r2SCAN predicts that orthorhombic Au36Cs35 in Pmm2 has a magnetic moment of 0.00 μB per atom.
r2SCAN gives tetragonal GaZnPd2Mn2 in P4/mmm a largest atomic moment of 3.95 μB, a magnetisation of 0.00 T, a size of the spin polarisation at Fermi level of 0.00 % and a lead of parallel spins over the best other order of -51 meV per magnetic atom.
r2SCAN predicts that SrCuScF6 in P21 has a density of 4.19 g/cm³, an energy above competing phases of 100 meV/atom and a cohesive energy of 5.19 eV/atom.
r2SCAN predicts that orthorhombic NiTi2B3 in Cmcm has a formation energy of -0.92 eV per atom.
r2SCAN predicts that BaGa5Si3 in P4mm has a magnetic moment of 0.00 μB per atom.
r2SCAN gives trigonal V2SnO6 in P-31m a formation energy of -2.33 eV per atom.
r2SCAN predicts that tetragonal InAu2LaO4 in P4mm has a density of 9.20 g/cm³, an energy above competing phases of 350 meV/atom, a cohesive energy of 4.56 eV/atom and a states at Fermi level of 0.11 per eV per atom.
r2SCAN predicts that monoclinic Zr3ScN5 in C2/m has a volume of 13.1 Å³ per atom.